| formula | space group | system | theory | remark | ρph(300 K) in the ab plane [micro-ohm cm] | c-axis electron-phonon resistivity at 300 K [micro-ohm cm] | dimensionless electron–phonon coupling λel-ph | electron MFP at 300 K [nm] |
|---|---|---|---|---|---|---|---|---|
| hexagonal B1 Mo2 Sn1 | P6_3/mmc, #194 | - | r²SCAN | - | 31.94 | 45.98 | 0.686 | 3.558 |
| rhombohedral C1 N1 Zr3 | R32, #155 | - | r²SCAN | doubtful | 148.0 | 96.74 | 0.972 | 1.478 |
| Zr6CB5 | P4/mmm | on the lattice of Zr6CN5 | r²SCAN | - | 7.390 | 10.30 | 0.424 | 10.14 |
| trigonal La1 S3 Sc2 | P-3m1, #164 | - | r²SCAN | - | 29.16 | 26.66 | 0.565 | 4.413 |